Computed values

With PBEsol ΔSCF on r2SCAN+rVV10 geometries, we obtain for a surface Ir atom (bonded to 9 Ir, and to N of the adsorbate; 0.1 Å above the adsorbate-free surface's top heavy atom) beside intact adsorbed pyridine on clean Ir(111) (at a coverage of 0.98/nm²) (remark: its lab check passed, but had no case like this) an Ir 4f7/2 BE (vs. EF, one-point calibration to experiment) of 60.52 eV and an Ir 4f7/2 core-level shift with respect to the substrate line of -0.28 eV.